Simulation summary

Crystal  Space group  System  Method  Remark  Result
rhombohedral ZrTiNb₂N₄ (zirconium titanium niobium nitride)  R3m, rhombohedral  +2% biaxial strain in (0001), no Poisson relaxation  DFT (r2SCAN)  -  average distance from each atom to its closest neighbor 2.217 Å; shortest Zr nearest-neighbour distance 2.263 Å; maximum distance from Zr to its first-shell neighbors 2.288 Å
cubic titanium orthosilicate  F-43m, cubic  -  DFT-PBE  -  wavenumber of the lowest-lying optical phonon at the Brillouin zone centre (negative if imaginary) 35.13 1/cm
trigonal Ga₂AlP₂As  P3m1, trigonal  -  DFT-PBEsol  -  average volume per atom 21.0 A^3/atom
tetragonal BaCa₂PbO (barium calcium lead oxide)  P4/mmm, tetragonal  (100) in-plane biaxial strain of +1%  SevenNet-0 (machine-learned potential)  without LO-TO splitting  highest Γ-point phonon frequency 250 1/cm